crystal; symmetry; system; functional; remark; result
BaTa2Se5S; Cm; -; optB88-vdW; -; directional harmonic mean hole mass ⟨1/mh*⟩⁻¹ 0.407 m_0
Ga6Te5Se; Cm; -; r2SCAN+D4; -; directional harmonic mean hole mass ⟨1/mh*⟩⁻¹ 0.393 m_0
Ga₂VPO₈; P4̄; -; r²SCAN; doubtful; directional harmonic mean hole mass ⟨1/mh*⟩⁻¹ 8.590 m_0
CuS₂C₂O₆F₆; P1̄; -; rVV10; -; "directional harmonic mean hole mass ⟨1/mh*⟩⁻¹ 3.821 m_0; largest single-site spin moment (m_max) 0.680 μB"
CuAgNb₂O₆; P2₁; -; r²SCAN; -; "directional harmonic mean hole mass ⟨1/mh*⟩⁻¹ 3.215 m_0; mixing energy relative to CuNbO₃ and AgNbO₃ in the P21/c structure 25.06 meV atom⁻¹"
Sr₄PbS₅; I4/m; -; r²SCAN; -; directional harmonic mean hole mass ⟨1/mh*⟩⁻¹ 0.460 m_0
PbAl₂ZrO₆; P3̄m1; -; r2SCAN-L; -; directional harmonic mean hole mass ⟨1/mh*⟩⁻¹ 1.565 m_0
KLiPdCl₆; P312; -; LDA; -; "directional harmonic mean hole mass ⟨1/mh*⟩⁻¹ 3.490 m_0; G_Hill 7.75 GPa; isotropic Young's modulus in the Voigt–Reuss–Hill (VRH) scheme 20.90 GPa; second-order elastic constant C11 37.72 GPa; second-order elastic constant C12 19.39 GPa"
FeSeS; P2₁3; -; r²SCAN; -; directional harmonic mean hole mass ⟨1/mh*⟩⁻¹ 3.351 m_0
Zn₂SnSe₂S₂; P2; -; r²SCAN; -; "directional harmonic mean hole mass ⟨1/mh*⟩⁻¹ 0.382 m_0; median of the energy distribution of optical transitions 5.667 eV; mixing energy relative to Zn₂SnSe₄ and Zn₂SnS₄ in the P4̄2m structure 5.619 meV atom⁻¹"
Sb₂Te₅; C2/m; -; r2SCAN+D3(BJ); -; "directional harmonic mean hole mass ⟨1/mh*⟩⁻¹ 0.253 m_0; G_Hill 7.50 GPa; isotropic Young's modulus in the Voigt–Reuss–Hill (VRH) scheme 18.14 GPa; ν (Hill average) 0.210"
MgBrAt; C2/m; -; r2SCAN+D4+SOC; -; directional harmonic mean hole mass ⟨1/mh*⟩⁻¹ 0.553 m_0
BaZnS₂; P4₂/m; -; MGGAC; -; directional harmonic mean hole mass ⟨1/mh*⟩⁻¹ 0.927 m_0
BeIn₂GeN₄; I4̄2m; -; AM05; -; directional harmonic mean hole mass ⟨1/mh*⟩⁻¹ 0.279 m_0
In₂Al₃P₃As₂; Imm2; -; EV93; -; directional harmonic mean hole mass ⟨1/mh*⟩⁻¹ 0.293 m_0
MnSn₂O₂Cl₂; C2/m; -; vdW-DF-cx; not the ground state; "directional harmonic mean hole mass ⟨1/mh*⟩⁻¹ 1.692 m_0; largest single-site spin moment (m_max) 4.526 μB"
ZrSn₂S₄Se₂; C2/m; 2D form, 1L nanosheet; rVV10; -; directional harmonic mean hole mass ⟨1/mh*⟩⁻¹ 0.453 m_0
Tl₂MnSiSe₄; I4̄2m; -; r²SCAN; not the ground state; "directional harmonic mean hole mass ⟨1/mh*⟩⁻¹ 0.756 m_0; largest single-site spin moment (m_max) 4.459 μB"
NbTeI₃; P2/c; 2D form, 2-layer-thick film; r2SCAN+D3(BJ); -; directional harmonic mean hole mass ⟨1/mh*⟩⁻¹ 1.001 m_0
Ga₂SiSe; I4̄2d; -; optPBE-vdW; -; directional harmonic mean hole mass ⟨1/mh*⟩⁻¹ 0.158 m_0
HfSe2; C2/m; -; HSE06+D3(BJ); -; directional harmonic mean hole mass ⟨1/mh*⟩⁻¹ 0.412 m_0
Cu2ZnSnS4; I-42m; -; HSE06; -; directional harmonic mean hole mass ⟨1/mh*⟩⁻¹ 0.410 m_0
Lu₂SnTe; I4̄2d; -; OFR2; -; directional harmonic mean hole mass ⟨1/mh*⟩⁻¹ 0.480 m_0
In₂GaAl₂As₅; Imm2; -; r²SCAN; -; directional harmonic mean hole mass ⟨1/mh*⟩⁻¹ 0.158 m_0
Hf₂SSe₃; Pmn2₁; 2D form, 3-layer-thick film; LDA; -; directional harmonic mean hole mass ⟨1/mh*⟩⁻¹ 0.175 m_0
LiAg₃Cl₄; I4̄2m; -; r²SCAN; -; directional harmonic mean hole mass ⟨1/mh*⟩⁻¹ 1.706 m_0
SnC₂N₄; Pn3̄m; -; r²SCAN; doubtful; directional harmonic mean hole mass ⟨1/mh*⟩⁻¹ 1.909 m_0
Cu₂TeBr₆; R3̄; 2D form, 1L nanosheet; r2SCAN+D3(BJ); -; directional harmonic mean hole mass ⟨1/mh*⟩⁻¹ 1.066 m_0
Cu₂HfSeS₂; P2₁/m; -; r²SCAN; -; "directional harmonic mean hole mass ⟨1/mh*⟩⁻¹ 0.524 m_0; median of the energy distribution of optical transitions 4.091 eV; mixing energy relative to Cu₂HfS₃ and Cu₂HfSe₃ in the P21/m structure 7.929 meV atom⁻¹"
W₂SeTe₃; Cm; -; rVV10; doubtful; directional harmonic mean hole mass ⟨1/mh*⟩⁻¹ 1.238 m_0
CuAgAl₂S₂Te₂; P1; -; WC; -; "directional harmonic mean hole mass ⟨1/mh*⟩⁻¹ 0.366 m_0; G_Hill 22.08 GPa; isotropic Young's modulus in the Voigt–Reuss–Hill (VRH) scheme 59.61 GPa; highest Gamma-point phonon wavenumber of the calculated cell 422.1 cm-1; mixing energy relative to CuAlSTe and AgAlSTe in the Cc structure 6.378 meV atom⁻¹; ν (Hill average) 0.350"
Li₂SiSe₃; Cmc2₁; -; PBEsol; doubtful; directional harmonic mean hole mass ⟨1/mh*⟩⁻¹ 1.027 m_0